First-principles data

Ni$_{4}$Cs$_{5}$O$_{9}$ [Imm2] / DFT (r2SCAN) / energy of formation: -1.25 eV per atom
Zr$_{2}$OCl [P$\bar{3}$m1] / r²SCAN+rVV10 / energy of formation: -2.05 eV per atom
Hf$_{2}$LaTlS$_{6}$ [Pmn2$_{1}$] / r²SCAN+rVV10 / energy of formation: -1.82 eV per atom
Sr2UTe3 [C2/m] / DFT (PBE) / energy of formation: -1.22 eV per atom
Fe12As5 [R32] / DFT (PBE) / energy of formation: -0.06 eV per atom
LiSc(CO3)2 [R-3] / DFT (r2SCAN) / energy of formation: -2.25 eV per atom
Be$_{2}$SiC$_{2}$ [P4$_{2}$/nmc] / DFT (r2SCAN) / energy of formation: -0.11 eV per atom
TiHfCN [R3m] / DFT (r2SCAN) / energy of formation: -1.49 eV per atom
TiRh$_{3}$Te$_{6}$ [P$\bar{3}$1c] / DFT (r2SCAN) / energy of formation: -0.56 eV per atom
ZnAg$_{2}$La$_{2}$ [P4/mbm] / DFT (r2SCAN) / energy of formation: -0.22 eV per atom
HgMgBaP$_{2}$ [P3m1] / r²SCAN+rVV10 / energy of formation: -0.83 eV per atom
Zr$_{3}$I$_{5}$Cl [P2$_{1}$/m] / r²SCAN+rVV10 / energy of formation: -1.18 eV per atom
TiCl$_{3}$ [C2/m] / DFT (PBE) / energy of formation: -1.65 eV per atom [experiment: TiCl3 (phase not stated): formation enthalpy = -172.3 kcal/mol (298 K, reduction equilibria)]
In$_{4}$IrBa [Pmma] / DFT (r2SCAN) / energy of formation: -0.48 eV per atom
PbK$_{2}$Cl$_{6}$ [Fm$\bar{3}$m] / r²SCAN+rVV10 / energy of formation: -1.58 eV per atom
Ru$_{2}$LaAs$_{2}$ [I4/mmm] / BEEF-vdW / energy of formation: -0.73 eV per atom